First-principles data

Task: estimate the CAM-B3LYP result for CS2 (Cmce) (-2.4% biaxial strain in the (001) plane).
Answer: computed Eg (direct) 7.101 eV and median optical excitation energy 8.447 eV